HSE06 predicts that the Ge_Ga-Mn_Ga associate in wurtzite GaN (#186) (charge +1, spin 2, about C1 symmetry, nucleus: Ga with 4 N at 1.94 to 1.97 Å, 3.18 Å from the atom with the most spin) (remark: the isotropic part lacks core polarization) has a ⁶⁹Ga principal hyperfine coupling constant (smallest in magnitude) of 16.2 MHz, a ⁶⁹Ga principal hyperfine coupling constant (second largest in magnitude) of 16.6 MHz and a gallium-69 hyperfine parameter along the principal axis of strongest coupling of 20.2 MHz.